Calculated properties

DD-RSH-CAM run on cubic boron arsenide, H substitutional on As finished: shortest H–B bond length, q = +1 = 1.21 Å, displacement of H from the lattice site in charge state +1 = 0.88 Å, shortest H–B bond length, q = 0 = 1.19 Å, displacement of H from the lattice site in charge state 0 = 0.96 Å, shortest H–B bond length, q = -1 = 1.19 Å, displacement of H from the lattice site in charge state -1 = 0.92 Å